DFT results

Formula, Space group, System, Functional, Volume per atom [Å³/atom]
TiNbAlC, P-3m1, +2.4% uniaxial strain along [1-100], DFT (LDA), 13.9